When trigonal Cd4Zn2Se5Te in P3m1 is calculated with PET-MAD-S 1.6 (machine-learned potential), the atomic volume is 28 A^3/atom. When tetragonal AgPbOBr in P4/nmm is calculated with r2SCAN+rVV10, the atomic volume is 26 A^3/atom. When orthorhombic Zn7Cu in Fmmm (biaxially strained by -3% in the (010) plane) is calculated with DFT (PBEsol), the atomic volume is 13 A^3/atom. When tetragonal Pu3Ga in P4mm is calculated with PET-OMat-S (machine-learned potential), the atomic volume is 21 A^3/atom. When tetragonal Cd5S4Se in I4/m (ε_[001] = +1%, uniaxial) is calculated with r2SCAN meta-GGA, the atomic volume is 21 A^3/atom. We ran HSE06 hybrid DFT on Ca3P2 in P63/mmc and found that its atomic volume is 31 A^3/atom. When tetragonal CsRb3Pd2H8 in P-4 (pressurized to 2 GPa) is calculated with SCAN, the atomic volume is 19 A^3/atom. We ran HSE06 hybrid DFT on rhombohedral BaMgZn2 in R3m (ε_[0001] = +2%, uniaxial) and found that its atomic volume is 29 A^3/atom. We ran MS-PBEl on hexagonal TiZrN2 in P-6m2 and found that its atomic volume is 11 A^3/atom. We ran r2SCAN meta-GGA on tetragonal Ru3Co3Ni in I4mm (remark: doubtful) and found that its atomic volume is 12 A^3/atom. We ran MS-PBEl on hexagonal TiAuAl in P6_3/mmc (biaxially strained by -1.5% in the (10-10) plane) and found that its atomic volume is 16 A^3/atom. We ran r2SCAN meta-GGA on tetragonal Mg4CuGa in I422 (biaxially strained by +1.6% in the (110) plane) and found that its atomic volume is 19 A^3/atom.